First-principles data

When NiS (space group P42/m) is calculated with r²SCAN (remark: doubtful), the average DOS within approximately ±0.4 eV of the Fermi level is 0.295 states/eV per atom.